We ran DFT-r2SCAN on Ru<sub>3</sub>Pt [P-6m2] and found that its density is 14.81 g/cm^3, its formation energy ΔE<sub>cp</sub> relative to the most competing phases is 22 meV per atom, its E<sub>coh</sub> per atom is 6.14 eV atom⁻¹ and its electronic density of states at the Fermi level N(E<sub>F</sub>) is 0.76 per eV per atom.

We ran DFT-r2SCAN on MgCdPo<sub>2</sub> [R3m] and found that its density is 6.13 g/cm^3, its formation energy ΔE<sub>cp</sub> relative to the most competing phases is 4 meV per atom and its E<sub>coh</sub> per atom is 2.35 eV atom⁻¹.

When TaNbS<sub>4</sub> [Pmmn] is calculated with r2SCAN+D4, the density is 5.62 g/cm^3 and the formation energy ΔE<sub>cp</sub> relative to the most competing phases is -6 meV per atom.

We ran r2SCAN+rVV10 on Ta2Te2Se [C2/m] and found that its density is 9.29 g/cm^3, its formation energy ΔE<sub>cp</sub> relative to the most competing phases is 12 meV per atom, its E<sub>coh</sub> per atom is 5.45 eV atom⁻¹ and its electronic density of states at the Fermi level N(E<sub>F</sub>) is 0.33 per eV per atom.

When Ni<sub>2</sub>MnSe<sub>3</sub> [P2<sub>1</sub>/m] is calculated with r2SCAN+rVV10, the density is 6.00 g/cm^3, the formation energy ΔE<sub>cp</sub> relative to the most competing phases is 110 meV per atom, the E<sub>coh</sub> per atom is 4.00 eV atom⁻¹ and the electronic density of states at the Fermi level N(E<sub>F</sub>) is 0.53 per eV per atom.

When Ag₈Bi₇RuF₃₂ [I4/mmm] is calculated with r2SCAN0, the density is 7.08 g/cm^3 and the formation energy ΔE<sub>cp</sub> relative to the most competing phases is 37 meV per atom.

We ran DFT-r2SCAN on MgCdTe<sub>2</sub> [R3m] and found that its density is 4.71 g/cm^3, its formation energy ΔE<sub>cp</sub> relative to the most competing phases is 2 meV per atom and its E<sub>coh</sub> per atom is 2.64 eV atom⁻¹.

We ran DFT-r2SCAN on PbMgSnO<sub>3</sub> [Pnma] (non-spin-polarized) and found that its density is 6.25 g/cm^3 and its E<sub>coh</sub> per atom is 4.48 eV atom⁻¹.

When (SF<sub>6</sub>)<sub>7</sub>(TeF<sub>6</sub>) [Im-3m] is calculated with r2SCAN+rVV10, the density is 2.66 g/cm^3, the formation energy ΔE<sub>cp</sub> relative to the most competing phases is 17 meV per atom and the E<sub>coh</sub> per atom is 3.12 eV atom⁻¹.

We ran r2SCAN+U on BaV4O10 [P-1] and found that its density is 4.12 g/cm^3 and its formation energy ΔE<sub>cp</sub> relative to the most competing phases is 16 meV per atom.

When Bi<sub>6</sub>VO<sub>12</sub> [R-3] is calculated with DFT-r2SCAN, the density is 8.90 g/cm^3, the formation energy ΔE<sub>cp</sub> relative to the most competing phases is 103 meV per atom, the E<sub>coh</sub> per atom is 4.19 eV atom⁻¹ and the electronic density of states at the Fermi level N(E<sub>F</sub>) is 0.43 per eV per atom.

When Zn<sub>3</sub>BeSe<sub>4</sub> [P-43m] is calculated with r2SCAN+rVV10, the density is 5.15 g/cm^3, the formation energy ΔE<sub>cp</sub> relative to the most competing phases is 16 meV per atom and the E<sub>coh</sub> per atom is 3.31 eV atom⁻¹.

We ran DFT-r2SCAN on Ti<sub>5</sub>ZnGa<sub>3</sub> [P6<sub>3</sub>/mcm] and found that its density is 6.01 g/cm^3, its formation energy ΔE<sub>cp</sub> relative to the most competing phases is 16 meV per atom, its E<sub>coh</sub> per atom is 4.16 eV atom⁻¹ and its electronic density of states at the Fermi level N(E<sub>F</sub>) is 0.66 per eV per atom.

When LaRuSi [P4/nmm] is calculated with r2SCAN+rVV10, the density is 6.98 g/cm^3, the formation energy ΔE<sub>cp</sub> relative to the most competing phases is -29 meV per atom, the E<sub>coh</sub> per atom is 6.08 eV atom⁻¹ and the electronic density of states at the Fermi level N(E<sub>F</sub>) is 0.73 per eV per atom.

We ran DFT-r2SCAN on La<sub>27</sub>Pt<sub>17</sub>Pb [P1] and found that its density is 9.45 g/cm^3, its formation energy ΔE<sub>cp</sub> relative to the most competing phases is 29 meV per atom, its E<sub>coh</sub> per atom is 5.59 eV atom⁻¹ and its electronic density of states at the Fermi level N(E<sub>F</sub>) is 0.95 per eV per atom.

We ran DFT-r2SCAN on BaCu<sub>4</sub>As<sub>2</sub> [R-3m] and found that its density is 7.20 g/cm^3, its formation energy ΔE<sub>cp</sub> relative to the most competing phases is 45 meV per atom, its E<sub>coh</sub> per atom is 3.73 eV atom⁻¹ and its electronic density of states at the Fermi level N(E<sub>F</sub>) is 0.23 per eV per atom.

When zirconium silicon telluride (ZrSiTe) [P4/nmm] is calculated with r2SCAN+rVV10, the density is 6.12 g/cm^3, the formation energy ΔE<sub>cp</sub> relative to the most competing phases is -46 meV per atom, the E<sub>coh</sub> per atom is 5.35 eV atom⁻¹ and the electronic density of states at the Fermi level N(E<sub>F</sub>) is 0.21 per eV per atom. In experiments on it, the density is 6.309 g/cm³ (tetragonal, X-ray density from lattice parameters).

We ran r2SCAN+D4 on I-copper(I) tetrathiomolybdate [I-42m] and found that its density is 3.99 g/cm^3 and its formation energy ΔE<sub>cp</sub> relative to the most competing phases is 59 meV per atom.

We ran DFT-r2SCAN on Y<sub>3</sub>InTe<sub>6</sub> [Pnnm] and found that its density is 6.23 g/cm^3, its formation energy ΔE<sub>cp</sub> relative to the most competing phases is 73 meV per atom and its E<sub>coh</sub> per atom is 4.15 eV atom⁻¹.

When Ti<sub>3</sub>N [R-3c] is calculated with DFT (LDA), the density is 5.01 g/cm^3, the formation energy ΔE<sub>cp</sub> relative to the most competing phases is 44 meV per atom and the electronic density of states at the Fermi level N(E<sub>F</sub>) is 0.80 per eV per atom.

We ran r2SCAN+rVV10 on stannite Cu<sub>2</sub>HgGeTe<sub>4</sub> [I-42m] and found that its density is 6.70 g/cm^3, its formation energy ΔE<sub>cp</sub> relative to the most competing phases is 3 meV per atom and its E<sub>coh</sub> per atom is 2.99 eV atom⁻¹. Experimentally, it has a density of 6.743 g/cm³ (tetragonal, calculated from X-ray cell).

When Pb<sub>5</sub>Ti<sub>5</sub>O<sub>14</sub> [P1] is calculated with r2SCAN+U+rVV10, the density is 7.92 g/cm^3 and the formation energy ΔE<sub>cp</sub> relative to the most competing phases is 107 meV per atom.

We ran r2SCAN+D4 on UBr3F [C2/m] and found that its density is 5.56 g/cm^3 and its formation energy ΔE<sub>cp</sub> relative to the most competing phases is 30 meV per atom.

When ZrTa<sub>2</sub>C<sub>3</sub> [C2/m] is calculated with DFT-r2SCAN, the density is 11.60 g/cm^3, the formation energy ΔE<sub>cp</sub> relative to the most competing phases is 0 meV per atom, the E<sub>coh</sub> per atom is 8.23 eV atom⁻¹ and the electronic density of states at the Fermi level N(E<sub>F</sub>) is 0.26 per eV per atom.

When K<sub>2</sub>Na<sub>5</sub> [R-3m] is calculated with DFT-r2SCAN, the density is 0.95 g/cm^3, the formation energy ΔE<sub>cp</sub> relative to the most competing phases is 8 meV per atom, the E<sub>coh</sub> per atom is 1.01 eV atom⁻¹ and the electronic density of states at the Fermi level N(E<sub>F</sub>) is 0.55 per eV per atom.

When Mg<sub>3</sub>TiNi<sub>2</sub> [Fd-3m] is calculated with DFT-r2SCAN, the density is 4.11 g/cm^3, the formation energy ΔE<sub>cp</sub> relative to the most competing phases is -30 meV per atom, the E<sub>coh</sub> per atom is 3.43 eV atom⁻¹ and the electronic density of states at the Fermi level N(E<sub>F</sub>) is 0.43 per eV per atom.

We ran DFT-r2SCAN on double perovskite Ca<sub>2</sub>FeOsO<sub>6</sub> and found that its density is 6.18 g/cm^3, its formation energy ΔE<sub>cp</sub> relative to the most competing phases is -38 meV per atom and its E<sub>coh</sub> per atom is 5.64 eV atom⁻¹.

We ran DFT-r2SCAN on Zr<sub>3</sub>TiAs<sub>4</sub> [Pm-3m] and found that its density is 6.49 g/cm^3, its formation energy ΔE<sub>cp</sub> relative to the most competing phases is 84 meV per atom, its E<sub>coh</sub> per atom is 5.33 eV atom⁻¹ and its electronic density of states at the Fermi level N(E<sub>F</sub>) is 0.52 per eV per atom.

When Ti<sub>2</sub>ReOs [Fm-3m] is calculated with r2SCAN+rVV10, the density is 13.38 g/cm^3, the formation energy ΔE<sub>cp</sub> relative to the most competing phases is 21 meV per atom, the E<sub>coh</sub> per atom is 7.22 eV atom⁻¹ and the electronic density of states at the Fermi level N(E<sub>F</sub>) is 0.67 per eV per atom.

When sodium bismuth disulfide (NaBiS<sub>2</sub>) [R-3m] is calculated with r2SCAN+rVV10, the density is 5.26 g/cm^3, the formation energy ΔE<sub>cp</sub> relative to the most competing phases is -96 meV per atom and the E<sub>coh</sub> per atom is 3.34 eV atom⁻¹.

We ran DFT-r2SCAN on Hf<sub>2</sub>Mo<sub>3</sub>Si<sub>4</sub> [P4<sub>1</sub>2<sub>1</sub>2] and found that its density is 9.09 g/cm^3, its formation energy ΔE<sub>cp</sub> relative to the most competing phases is 7 meV per atom, its E<sub>coh</sub> per atom is 6.04 eV atom⁻¹ and its electronic density of states at the Fermi level N(E<sub>F</sub>) is 0.48 per eV per atom.

We ran DFT-r2SCAN on MgNiO<sub>2</sub> [P4/mmm] and found that its density is 5.24 g/cm^3, its formation energy ΔE<sub>cp</sub> relative to the most competing phases is -6 meV per atom and its E<sub>coh</sub> per atom is 5.10 eV atom⁻¹.